According to r2SCAN, the recoil ejection of C from the surface of diamond(111), with one H on each top C atom (C kicked along the outward surface normal, bonded by 4 C-C bonds, 1.59 Å beneath the topmost atom, 0.88 nm² supercell, T = 0 K) has a mean length of its C-C bonds to the surface (before the kick) of 1.54 Å.